Simulation summary

Q: What does r2SCAN+U shifted to the HSE06 gap give for F<sub>9</sub>MgNi<sub>2</sub>Tl<sub>3</sub> (space group P-3m1)?
A: The n<sub>∞</sub> is 1.81, the high-frequency relative permittivity is 3.27, the index of refraction at 589 nm is 1.84, the optical anisotropy Δn in the long-wavelength limit is 0.000, the Δn at 589 nm is 0.000 and the ν<sub>d</sub> is 36.

Q: What does r2SCAN shifted to the HSE06 gap give for BaCr<sub>2</sub>H<sub>6</sub> (space group Cmmm)?
A: The n<sub>∞</sub> is 2.64, the high-frequency relative permittivity is 6.99, the index of refraction at 589 nm is 2.80, the optical anisotropy Δn in the long-wavelength limit is 0.483, the Δn at 589 nm is 1.049 and the direct-transition absorption onset at α = 1 × 10⁴ cm⁻¹ is 1.37 eV.

Task: estimate the r2SCAN shifted to the HSE06 gap result for Ba2HgB2S6 (space group C2/m).
Answer: n<sub>∞</sub> 2.36, high-frequency relative permittivity 5.56, index of refraction at 589 nm 2.62, optical anisotropy Δn in the long-wavelength limit 0.324, Δn at 589 nm 0.583 and direct-transition absorption onset at α = 1 × 10⁴ cm⁻¹ 1.88 eV

Task: estimate the r2SCAN+rVV10 shifted to the HSE06 gap result for AuKMgSe<sub>2</sub> (space group Cmme).
Answer: n<sub>∞</sub> 2.31, high-frequency relative permittivity 5.32, index of refraction at 589 nm 2.45, optical anisotropy Δn in the long-wavelength limit 0.060, Δn at 589 nm 0.037 and ν<sub>d</sub> 12